Q: What does DFT-HSE06 give for the point defect Y_In in bixbyite In2O3 (+2 charge state, on the C2 indium site)?
A: The smallest eigenvalue of the on-site force-constant matrix of Y is 15.9 eV/Å², the Y self-force constant in the principal direction of intermediate stiffness is 20.9 eV/Å² and the maximum principal value of the onsite force-constant tensor Φ_ii of the yttrium atom is 25.0 eV/Å².

Task: estimate the DFT-r2SCAN result for the point defect Y_Si in 3C-SiC (space group No. 216) (+1 charge state with 2 unpaired e⁻).
Answer: smallest eigenvalue of the on-site force-constant matrix of Y 15.6 eV/Å², Y self-force constant in the principal direction of intermediate stiffness 17.1 eV/Å² and maximum principal value of the onsite force-constant tensor Φ_ii of the yttrium atom 18.7 eV/Å²